First-principles data

formula  symmetry  case  method  result
AlTaO4  I-4m2, tetragonal  -2% equibiaxial strain in (001)  GGA-PBE  lowest zone-center optical phonon frequency (negative if imaginary) 182.9 cm^-1; one-third of the trace of the high-frequency dielectric tensor 4.412; directionally averaged long-wavelength refractive index 2.100; birefringence n∥ − n⊥ relative to the optic axis 0.021
CdMg4O5  I-4m2, tetragonal  -2.4% equibiaxial strain in (001), other strain components zero  GGA-PBEsol  lowest zone-center optical phonon frequency (negative if imaginary) 68.80 cm^-1; one-third of the trace of the high-frequency dielectric tensor 3.507; directionally averaged long-wavelength refractive index 1.873
WO3  Pm-3m  -  PET-OMat-S (machine-learned potential)  lowest zone-center optical phonon frequency (negative if imaginary) 88.69 cm^-1
InAl3N2P2  Pm, monoclinic  -  GGA-PBE  lowest zone-center optical phonon frequency (negative if imaginary) 81.76 cm^-1
cubic BP  -  +3% strain along the [111] axis, no transverse cell relaxation  GFN1-xTB (tight binding)  lowest zone-center optical phonon frequency (negative if imaginary) 736.9 cm^-1
Zr2Mo2C3Si  P63mc, hexagonal  -  PET-MAD-S 1.6 (machine-learned potential)  lowest zone-center optical phonon frequency (negative if imaginary) 58.71 cm^-1
rutile TiO2  P42/mnm, tetragonal  +1% equibiaxial strain in (001)  Buckingham (force field)  lowest zone-center optical phonon frequency (negative if imaginary) 159.3 cm^-1
Pb2HfTiO6  Fm-3m, cubic  -  MACE-MPA-0 (machine-learned potential)  lowest zone-center optical phonon frequency (negative if imaginary) -122.4 cm^-1
Sc2ReO5  P4/n, tetragonal  -  GGA-PBEsol  lowest zone-center optical phonon frequency (negative if imaginary) -62.44 cm^-1
In2SeS  P63mc, hexagonal  under 2 GPa  PBE+D3(BJ)  lowest zone-center optical phonon frequency (negative if imaginary) 26.49 cm^-1
TiSiC2  P3m1  +1% uniaxial strain along [0001]  PET-MAD-S 1.6 (machine-learned potential)  lowest zone-center optical phonon frequency (negative if imaginary) 231.5 cm^-1
V2Ni  Fm-3m, cubic  under 12 GPa  GGA-PBE  lowest zone-center optical phonon frequency (negative if imaginary) 249.5 cm^-1
hexagonal CrSi2  -  +2.4% strain along the [0001] axis, no transverse cell relaxation  PET-MAD-S 1.6 (machine-learned potential)  lowest zone-center optical phonon frequency (negative if imaginary) 208.1 cm^-1
Sr2TiOsS6  I4/m, tetragonal  -  MACE-MPA-0 (machine-learned potential)  lowest zone-center optical phonon frequency (negative if imaginary) -155.8 cm^-1
epsilon-FeSi  P213, cubic  under 4 GPa  GGA-PBE  lowest zone-center optical phonon frequency (negative if imaginary) 212.2 cm^-1
CoV2  Fm-3m, cubic  -  MACE-MPA-0 (machine-learned potential)  lowest zone-center optical phonon frequency (negative if imaginary) 146.7 cm^-1